Calculated properties

Calculations on Na substituting for Pd in PdAl in P213 (1 in 16) with MACE-MPA-0 (machine-learned potential) yield a substitution energy of 2.93 eV. Calculations on ordered GeS0.5Te0.5 (010) in P21/m (10.0 Å film) with DFT-HSE06 yield a theoretical band gap of 1.29 eV. With DFT-HSE06, we obtain for the (110) surface of MnCo5 in P4/mmm (6.9 Å film) a work function of 4.06 eV. Calculations on a neutral Br-site vacancy in Rb2CdCl2Br2 in I4/mmm (35-atom cell) with DFT-r2SCAN yield a largest shift of a host atom of 0.227 Å. Calculations on neutral antisite Zr on the Zn sublattice in Zr2PdZn2 in P4/mbm (30-atom cell) with DFT-HSE06 yield a density of states within about 0.4 eV of the Fermi level of 0.503 states/eV per atom. Calculations on O substituting for As (site 3 of 3) in InGa5PAs5 in P2 (1 in 10) with DFT-r2SCAN yield a lattice constant a of 5.656 Å, a lattice constant b of 5.634 Å, a lattice constant c of 8.860 Å, a mean distance from the doped site to its 4 nearest neighbours of 2.187 Å and a change in volume per atom of -3.936 %. Calculations on V18Cu2NiP3 in P3 with DFT-r2SCAN yield a formation energy of -0.35 eV per atom. With DFT-HSE06, we obtain for the (100) surface of Co3AlSi5 in C2/c (11.4 Å film) a density of states within about 0.2 eV of the Fermi level of 0.288 states/eV per atom.